First-principles data

| Crystal | Space group | Case | Theory | Result |
|---|---|---|---|---|
| rhombohedral ZnPtAs$_2$ | R3m | (11-20) surface, film 6.1 angstroms in thickness | DFT (PBE) | computed energy band gap 0.00 eV |
| monoclinic Ta$_5$NbN$_6$ | Pm | antimony-for-tantalum substitution (Sb$_\text{Ta}$) (site 1 of 5), substituted fraction x = 1/10 | DFT (r2SCAN) | a-axis lattice constant 5.265 Å; unit-cell parameter b 2.890 Å; cell parameter along the c axis 9.140 Å; average distance from the dopant site to its 3 nearest neighbors 2.236 Å; relative change in volume per atom 1.796 % |